Calculated properties

We ran LDA on wurtzite AlN with 8.33% Mg and 8.33% Ti on the cation sublattice ((0001) film at 0% biaxial strain, one quasi-random Al40Mg4Ti4N48 cell, uniform polarization reversal through the layered hexagonal structure) (remark: not checked against measurements) and found that its energy barrier for polarization reversal is 284.1 meV per formula unit, its energy difference between the reversed and initial states at fixed dopant positions is 5.5 meV per formula unit and its switched charge density along c divided by two (Ps) is 129.6 μC/cm2.